L10 FePd in P4/mmm was studied in r²SCAN, where its interband imaginary permittivity ε″ at 0.5 eV equals 13, its interband imaginary permittivity ε″ at 0.75 eV equals 12, its interband imaginary permittivity ε″ at 1 eV equals 18, its interband imaginary permittivity ε″ at 1.25 eV equals 26, its interband imaginary permittivity ε″ at 1.5 eV equals 27 and its interband imaginary permittivity ε″ at 2 eV equals 21.